Q: What does r2SCAN+rVV10 shifted to the HSE06 gap give for BaLaSb2Se6 (space group #14)?
A: The n∞ is 3.26, the electronic part of the relative permittivity (εel) is 10.6, the optical constant n at 589 nm is 4.06, the birefringence in the long-wavelength limit is 0.486, the birefringence (λ = 589 nm) is 1.126 and the lowest photon energy with direct absorption coefficient α_dir ≥ 1 μm⁻¹ is 1.64 eV.

Task: estimate the r2SCAN shifted to the HSE06 gap result for NaBeZnAs2 (space group C2/m).
Answer: n∞ 3.25, electronic part of the relative permittivity (εel) 10.6, optical constant n at 589 nm 3.86, birefringence in the long-wavelength limit 0.291, birefringence (λ = 589 nm) 1.159 and lowest photon energy with direct absorption coefficient α_dir ≥ 1 μm⁻¹ 1.24 eV

Task: estimate the r2SCAN shifted to the HSE06 gap with spin–orbit coupling result for Bi6MgO8(SO4)2 (space group C2).
Answer: n∞ 2.08, electronic part of the relative permittivity (εel) 4.31, optical constant n at 589 nm 2.14, birefringence in the long-wavelength limit 0.133, birefringence (λ = 589 nm) 0.153 and Abbe number 23

Task: estimate the r2SCAN+rVV10 shifted to the HSE06 gap result for Ra2US4 (space group Pbam).
Answer: n∞ 2.17, electronic part of the relative permittivity (εel) 4.72, optical constant n at 589 nm 2.26, birefringence in the long-wavelength limit 0.076, birefringence (λ = 589 nm) 0.126 and lowest photon energy with direct absorption coefficient α_dir ≥ 1 μm⁻¹ 2.69 eV

Q: What does r2SCAN shifted to the HSE06 gap give for CsKCaH4 (space group #107)?
A: The n∞ is 1.67, the electronic part of the relative permittivity (εel) is 2.80, the optical constant n at 589 nm is 1.72, the birefringence in the long-wavelength limit is 0.002, the birefringence (λ = 589 nm) is 0.003 and the Abbe number is 20.

Task: estimate the r2SCAN shifted to the HSE06 gap result for NbO(AsO4) (space group #33).
Answer: n∞ 1.91, electronic part of the relative permittivity (εel) 3.67, optical constant n at 589 nm 1.97, birefringence in the long-wavelength limit 0.085, birefringence (λ = 589 nm) 0.101 and Abbe number 22

Q: What does r2SCAN shifted to the HSE06 gap give for RbDyW2O8 (space group #164)?
A: The n∞ is 1.72, the electronic part of the relative permittivity (εel) is 2.97, the optical constant n at 589 nm is 1.75, the birefringence in the long-wavelength limit is 0.043, the birefringence (λ = 589 nm) is 0.045 and the Abbe number is 39.

Task: estimate the r2SCAN shifted to the HSE06 gap result for Na4Ca2SiP4 (space group #9).
Answer: n∞ 2.54, electronic part of the relative permittivity (εel) 6.46, optical constant n at 589 nm 2.88, birefringence in the long-wavelength limit 0.042, birefringence (λ = 589 nm) 0.092 and lowest photon energy with direct absorption coefficient α_dir ≥ 1 μm⁻¹ 1.99 eV

Q: What does r2SCAN+U shifted to the HSE06 gap give for LiAlVF6 (space group #163)?
A: The n∞ is 1.45, the electronic part of the relative permittivity (εel) is 2.09, the optical constant n at 589 nm is 1.45, the birefringence in the long-wavelength limit is 0.018, the birefringence (λ = 589 nm) is 0.018 and the Abbe number is 98.

Task: estimate the r2SCAN shifted to the HSE06 gap result for CsMoF7 (space group #205).
Answer: n∞ 1.62, electronic part of the relative permittivity (εel) 2.63, optical constant n at 589 nm 1.64, Abbe number 40, lowest photon energy with direct absorption coefficient α_dir ≥ 1 μm⁻¹ 5.37 eV and theoretical blueshift of the absorption onset from the bandgap 0.01 eV

Q: What does r2SCAN shifted to the HSE06 gap with spin–orbit coupling give for NaPb2AcS4 (space group I4/mmm)?
A: The n∞ is 3.26, the electronic part of the relative permittivity (εel) is 10.6, the optical constant n at 589 nm is 3.54, the birefringence in the long-wavelength limit is 0.060, the birefringence (λ = 589 nm) is 0.098 and the lowest photon energy with direct absorption coefficient α_dir ≥ 1 μm⁻¹ is 0.74 eV.

Task: estimate the r2SCAN+rVV10 shifted to the HSE06 gap result for C14H12BrNO2 (space group #7).
Answer: n∞ 1.91, electronic part of the relative permittivity (εel) 3.66, optical constant n at 589 nm 2.05, birefringence in the long-wavelength limit 0.161, birefringence (λ = 589 nm) 0.165 and Abbe number 5.4

Q: What does r2SCAN+rVV10 shifted to the HSE06 gap give for C9H11Cd2NO13 (space group #2)?
A: The n∞ is 1.73, the electronic part of the relative permittivity (εel) is 3.00, the optical constant n at 589 nm is 1.77, the birefringence in the long-wavelength limit is 0.191, the birefringence (λ = 589 nm) is 0.219 and the Abbe number is 29.

Task: estimate the r2SCAN shifted to the HSE06 gap with spin–orbit coupling result for BaMgBiF (space group #129).
Answer: n∞ 2.83, electronic part of the relative permittivity (εel) 8.01, optical constant n at 589 nm 3.43, birefringence in the long-wavelength limit 0.157, birefringence (λ = 589 nm) 0.397 and lowest photon energy with direct absorption coefficient α_dir ≥ 1 μm⁻¹ 1.76 eV

Q: What does r2SCAN+rVV10 shifted to the HSE06 gap give for Rb2CuAsCl6 (space group #225)?
A: The n∞ is 2.37, the electronic part of the relative permittivity (εel) is 5.62, the optical constant n at 589 nm is 2.75, the lowest photon energy with direct absorption coefficient α_dir ≥ 1 μm⁻¹ is 2.74 eV, the theoretical blueshift of the absorption onset from the bandgap is 1.28 eV and the lowest photon energy with direct absorption coefficient α_dir ≥ 10 μm⁻¹ is 2.74 eV.

Task: estimate the r2SCAN+rVV10 shifted to the HSE06 gap result for Ag15Nb2V3S20 (space group #111).
Answer: n∞ 2.39, electronic part of the relative permittivity (εel) 5.71, optical constant n at 589 nm 2.74, birefringence in the long-wavelength limit 0.003, birefringence (λ = 589 nm) 0.016 and lowest photon energy with direct absorption coefficient α_dir ≥ 1 μm⁻¹ 2.16 eV